{"compound": "Mg₃HfAu₄", "space_group": "P4/mmm", "system": "(110) surface plane, 4.6 Å slab", "method": "hybrid DFT (HSE06)", "work function [eV]": 3.9}
{"compound": "La2PdAu3Ge4", "space_group": "P4mm", "system": "Ag substituting for Au (5-fold site), 1 in 12", "method": "r²SCAN+SOC", "remark": "doubtful: it includes the strain energy of another functional's geometry", "energy of substitution [eV]": 0.8}